Simulation summary

Within r2SCAN+rVV10, Rb2InSb2 (C2/m) is found to have a real relative permittivity (n² − k²) at 633 nm of 10 and an absorptive part ε2 of the complex permittivity for 633 nm light of 8.2.

Zr3Zn3Al2 (Cmcm) was studied in r2SCAN, where its real relative permittivity (n² − k²) at 633 nm equals -2.1 and its absorptive part ε2 of the complex permittivity for 633 nm light equals 16.

Within r2SCAN+rVV10, BaCa3Pt (No. 31) is found to have a real relative permittivity (n² − k²) at 633 nm of -7.6 and an absorptive part ε2 of the complex permittivity for 633 nm light of 8.1.

Within r2SCAN+rVV10, Ge4Te2SeS (Fmm2) is found to have a real relative permittivity (n² − k²) at 633 nm of 1.4 and an absorptive part ε2 of the complex permittivity for 633 nm light of 43.

Ca3AgAl8 (No. 160) was studied in r2SCAN, where its real relative permittivity (n² − k²) at 633 nm equals -10 and its absorptive part ε2 of the complex permittivity for 633 nm light equals 19.

MgPdAu (Cm) was studied in r2SCAN, where its real relative permittivity (n² − k²) at 633 nm equals -7.3 and its absorptive part ε2 of the complex permittivity for 633 nm light equals 14.

Dy4NiGa12 (No. 229) was studied in r2SCAN, where its real relative permittivity (n² − k²) at 633 nm equals -4.7 and its absorptive part ε2 of the complex permittivity for 633 nm light equals 33.

SmPd2Al3 (No. 191) was studied in r2SCAN, where its real relative permittivity (n² − k²) at 633 nm equals -0.96 and its absorptive part ε2 of the complex permittivity for 633 nm light equals 11.

Within r2SCAN, TiTaAuC (No. 160) is found to have a real relative permittivity (n² − k²) at 633 nm of -2.2 and an absorptive part ε2 of the complex permittivity for 633 nm light of 21.

DyRuGa3 (No. 221) was studied in r2SCAN, where its real relative permittivity (n² − k²) at 633 nm equals 2.3 and its absorptive part ε2 of the complex permittivity for 633 nm light equals 24.

Within r2SCAN, CrAlSi (Fdd2) is found to have a real relative permittivity (n² − k²) at 633 nm of 9.7 and an absorptive part ε2 of the complex permittivity for 633 nm light of 16.

Within r2SCAN, Sr3Cu4Al4 (No. 217) is found to have a real relative permittivity (n² − k²) at 633 nm of -5.8 and an absorptive part ε2 of the complex permittivity for 633 nm light of 20.